Crystal	Symmetry	Case	Method	Remark	Result
Cl atom elimination from NHCl2 upon gas-phase electron capture to leave the NHCl⁻ anion	-	-	ωB97M-V//ωB97X-D3(BJ)	not checked against measurements	thermochemical reaction threshold ΔE(0 K) 0.80 eV
a-Ga-Zn-O (cation ratio Ga:Zn = 2:1)	-	O atom (neighbours Ga at 1.90 Å (which has 4 O), Ga at 1.94 Å (3 O), Zn at 1.97 Å (4 O), Zn at 2.12 Å (4 O); 2.9 Å from the defect) at interstitial H (charge -1; as H on metal; nearest metals Ga at 1.6 Å, Ga at 1.9 Å, Ga at 2.6 Å, Zn at 2.7 Å and Zn at 3.2 Å)	r2SCAN ΔSCF	not checked against measurements; a learned potential made the glass; usually not the lowest form at this charge; without the cell's charged background, about 0.2 eV higher per unit of positive charge	ΔEB(O 1s) with respect to the pristine-film O average 0.34 eV
beta-silicon nitride	P6_3/m, no. 176	point defect Si_N, charge 0, spin 1/2, on the N site with 3 Si at a mean 1.73 Å, about C3h symmetry, nucleus: Si with 3 Si at 2.12 Å, part of the defect and with the most spin	PBEsol on HSE06 geometries	this charge is never the stable one; the isotropic part lacks core polarization	²⁹Si a_iso -67.6 MHz; anisotropic HF interaction constant b for ²⁹Si (defined by A∥ = a + 2b) -74.2 MHz
gas-phase dissociation WOCl4(NCMe)⁺ → WOCl4⁺ + MeCN	-	NCMe: acetonitrile	ωB97M-V//ωB97X-D3(BJ)	not checked against measurements	reaction energy for dissociation at 0 K 1.55 eV
bare (0001)-oriented cobalt surface	-	F atom (bonded to 3 Co of the surface; one of 3 alike) of reacted ClF3 (split into Cl (on Co) and 3 × F (on Co)), coverage 1.19 × 10¹⁴ cm⁻²	PBEsol ΔSCF on r2SCAN+rVV10 geometries	its lab check passed, but had no case like this; other products may be lower	EB(F 1s) (EF = 0, calibrated to one experimental line) 683.84 eV
otherwise H-terminated Si(110)	-	reaction SiH4(g) → SiH3* + H* (dissociative adsorption) at two bonded surface atoms (bare Ge and bare Ge), lateral cell area of 1.25 nm²	transition-state theory on HSE06-D3(BJ)//r2SCAN+rVV10 with a CCSD(T) cluster correction	r2SCAN+rVV10 missed its lab check on barriers	log₁₀ of the rate of crossing the barrier from the gas, per free site, in s⁻¹, at p = 1 Torr and T = 400 °C -1.3; log₁₀ of the rate of crossing the barrier from the gas, per free site, in s⁻¹, at p = 1 Torr and T = 600 °C -0.3; log₁₀ of the rate of crossing the barrier from the gas, per free site, in s⁻¹, at p = 1 Torr and T = 800 °C 0.3; log₁₀ of the rate of crossing the barrier from the gas, per free site, in s⁻¹, at p = 1 Torr and T = 1000 °C 0.8; log k (base 10, s⁻¹) referenced to the adsorbed state, T = 400 °C 5.7; log k (base 10, s⁻¹) referenced to the adsorbed state, T = 600 °C 7.0
amorphous Al2O3 surface bearing 7.2 OH groups per nm²	-	reaction O-H* + HfCl4 → O-HfCl3* + HCl at a full inhibitor layer of bis(dimethylamino)dimethylsilane (bound by SiMe2(NMe2)2 + H* → SiC4H12N* + C2H7N; 1.8 per nm²), in-plane cell area 1.11 nm², pressure of the gas 10 Pa	transition-state theory on HSE06-D3(BJ)//r2SCAN+rVV10	not checked against measurements; a lower path may exist; from a constrained structure, not a true saddle; one patch of a glass that a learned potential made; the separated products may be too high; the slab has a lower form; the top may be a constrained point on the way into the layer; with estimated vibrations	log10(r_net / s⁻¹) per site at 150 °C, competing reactions neglected 0.1; log10(r_net / s⁻¹) per site at 250 °C, competing reactions neglected 2.5; log10(r_net / s⁻¹) per site at 350 °C, competing reactions neglected 2.3
TaFCl2⁺ formation from gas-phase TaF2Cl2 (e⁻ + TaF2Cl2 → TaFCl2⁺ + F + 2e⁻)	-	-	CCSD(T)//ωB97X-D3(BJ)	not checked against measurements	thermochemical reaction threshold ΔE(0 K) 13.56 eV
polar orthorhombic zirconium dioxide	-	point defect Mo_Zr	HSE	less sure for a partly filled d or f shell; the host's gap may be too narrow	(2+/1+) defect level above the top of the valence band 2.35 eV; (2+/1+) defect level below the bottom of the conduction band 3.18 eV; (1+/0) defect level above the top of the valence band 2.60 eV; (1+/0) defect level below the bottom of the conduction band 2.93 eV; (0/1-) defect level above the top of the valence band 3.82 eV; (0/1-) defect level below the bottom of the conduction band 1.71 eV
isolated neutral Rh–Ta atom pair	-	most stable electronic state found, E = 0 for the dissociated atoms	scalar-relativistic LDA	not checked against measurements	two-body interaction energy at 0.8 Å separation 628.6 eV; two-body interaction energy at 0.9 Å separation 366.0 eV; two-body interaction energy at 1 Å separation 215.6 eV
aqueous oxidation of the Si-Si bond of Si(SiH3)F2-SiH3 (a cluster model of silicon) by peracetic acid with HF	-	extra explicit H2O: 3, etchant: 1 M and preassociated, oxidation: multistep	ωB97M-V/SMD//B3LYP-D4	this method missed its lab check	Gibbs free energy barrier at 25 °C (largest rise from the reactants or any preceding minimum) 58.0 kJ/mol; log₁₀(k_TST/s⁻¹) per bond (25 °C, [preassociated etchant] = 1 M) 2.6
non-defect Ga-O bond near the interface of a-InGaZnO4 covered by a-HfO2	-	1.4 Å into the amorphous InGaZnO4 from interface 2, total charge 0, reaction: among the atoms of Ga-O + H2, a step that breaks Ga-O and H-H and forms Ga-O, In-H, Zn-O and O-H	r2SCAN+rVV10 + transition-state theory with a kT/h prefactor	one path at one site in one model; a more direct path may be much lower; not checked against measurements	lg(kf/s⁻¹), ZPE-corrected, at 125 °C 2.6; lg(kf/s⁻¹), ZPE-corrected, at 400 °C 7.0; log10 of the reverse-reaction rate per second with zero-point vibrational energy correction, 125 °C 1.7; log10 of the reverse-reaction rate per second with zero-point vibrational energy correction, 400 °C 6.5
InGaZnO4 quenched into the amorphous state at 270 K ps⁻¹	-	O atom (bonded to 2 In, 1 Ga and 1 Zn; 3.35 Å from the defect) at an O vacancy (charge +2; the missing O was bonded to 1 In, 1 Ga and 1 Zn; nearest metals Zn at 2.0 Å, In at 2.3 Å, Ga at 2.5 Å, Zn at 3.1 Å and In at 3.3 Å)	HSE06 on r2SCAN geometries	such values missed their lab check; a learned potential made the glass; the sign means little, as η is near 1	¹⁷O quadrupolar coupling constant C_Q 1.04 MHz
dissociation of adsorbed C2H4 into CH2CH* and H* on Si-terminated C54 TiSi2(111)	-	-	RPBE//rev-vdW-DF2	-	energy barrier for the surface reaction from the adsorbed initial state 0.80 eV; apparent activation energy relative to the gas-phase reactant 0.67 eV
ion-pair production in the gas phase (e + Ga(O2CH)3 → Ga(O2CH)2⁺ + O2CH⁻ + e)	-	-	PBE0-D3(BJ)//ωB97X-D3(BJ)	not checked against measurements	thermochemical reaction threshold ΔE(0 K) 8.16 eV
amorphous In-Ga-Zn-O (In:Ga:Zn = 4:2:3)	-	O atom (bonded to 2 In and 2 Zn; 3.84 Å from the defect) at interstitial H (charge -1; as a hydroxyl; nearest metals Zn at 2.3 Å, Ga at 2.5 Å, Zn at 2.6 Å, In at 2.8 Å and Zn at 2.9 Å)	r²SCAN	such values missed their lab check; a learned potential made the glass; it may ionize in a larger cell; metals trap two of the electrons, and in HSE06 such forms are almost never as stable as charge +1; includes a lasting rearrangement of the glass	¹⁷O quadrupolar coupling constant C_Q 2.38 MHz; electric-field-gradient (EFG) asymmetry η 0.33
Mg dopant in an asymmetrical Σ9 [1-10] (111)/(-1-15) tilt grain boundary of FCC Cu	-	one solute per 1.00 nm² of boundary area	GGA-PBEsol	only its sign in r2SCAN was checked against measurements	change in ideal work of separation per segregant atom, Rice-Wang thermodynamic model, segregant at its most favourable site on either fracture surface (negative if embrittling) -0.39 eV
Au(C3H4N2)(H2O)⁺ (aq)	-	linear, singlet, ligand bound by 1 ring N, protonated at ring N; ligand, in any protonation state: imidazole	ωB97M-V/SMD//B3LYP-D4 with no outer waters	-	IAO charge on Au 0.53 e; intrinsic atomic orbital charge on the imidazole ligand 0.29 e; total IAO partial charge of the H₂O ligand 0.18 e; most positive IAO partial charge among the hydrogen atoms 0.453 e
bare (0001)-oriented ruthenium surface	-	N atom (bonded to 2 C and Sn; one of 2 alike) of intact adsorbed Sn(NMe2)4, coverage 0.99 × 10¹⁴ cm⁻²	RPBE ΔSCF on r2SCAN+rVV10 geometries	its lab check passed, but had no case like this; partly dissociated, with a bond stretched by over 18%; at best metastable, as a reacted form is lower	EB(N 1s) (EF = 0, calibrated to one experimental line) 397.29 eV
germanium-I	-	Si_Ge–F_i center, at the measured lattice, charge +1, atom: Ge with 1 F at 1.99 Å and 3 Ge at 2.42 Å, 2.0 Å from the defect	r²SCAN	-	ground-state Bader charge of Ge 0.34 e; defect-induced change in the Bader charge on germanium 0.34 e
bulk diffusion of hydrogen in bcc molybdenum	-	-	RPBE	the same calculation in r2SCAN missed its lab check	excess energy of H on a substitutional site over the most favorable H configuration there 1.80 eV; energy of the H interstitial relative to the lowest-energy H configuration there 0.00 eV
abstraction reaction Ga(CH3)3 + CH3 → Ga(CH2)(CH3)2 + CH4 in the gas phase	-	-	PW6B95-D3(BJ)//ωB97X-D3(BJ)	-	enthalpy of reaction at 298 K -25.5 kJ/mol
elementary step Co(CO)3* → Co(CO)2* + CO* on CoAl(110) with mixed Al/Co termination	-	-	rev-vdW-DF2	this method puts whole depositions too far uphill	reaction energy E_rxn, non-interacting separate adsorbates -0.70 eV
F-terminated β-Ga2O3(010) (11.6 F/nm²)	-	reaction Ga(acac)2* + F* + Hacac(g) → Ga(acac)3* + HF(g) at a top Ga atom (originally bonded to 3 F and 2 O), A = 1.37 nm² per surface cell	r2SCAN+rVV10	not checked against measurements; a state may be metastable; crowded by its periodic images; the surface is metastable, as it has a lower form	reaction energy of ligand uptake 0.62 eV